pristine Mo(110), inhibitor layer of butyl(dimethylamino)dimethylsilane (bound by SiMe2(nBu)(NMe2) → SiC8H20N* + ½ H2), 1.54 nm² cell, 0.7 molecules per nm² by r2SCAN+rVV10 -> work function 3.69 eV